crystal; symmetry; theory; volume per atom [Å3/atom]
RbHSe; P21/m; rev-vdW-DF2; 29
BaCuTiH6; F-43m; DFT (PBEsol); 12